crystal  case  method  remark  core-level Mo 3d5/2 binding energy (from the Fermi level, calibrated to one measured line) [eV]  core-level Mo 3d5/2 binding-energy shift (relative to the substrate's own line) [eV]  initial-state part of the Mo 3d5/2 shift (relative to the substrate's own line) [eV]  final-state (screening) part of the Mo 3d5/2 shift (relative to the substrate's own line) [eV]
pristine Mo(110)  surface Mo atom (bonded to 10 Mo, and to 3 O of the adsorbate; 0.1 Å below the adsorbate-free surface's top heavy atom) beside intact adsorbed RuO4, coverage 0.89 per nm²  r2SCAN ΔSCF on r2SCAN+rVV10 geometries  its lab check passed, but had no case like this; partly dissociated, with a bond stretched by over 18%; at best metastable, as a reacted form is lower  228.14  0.24  0.34  -0.10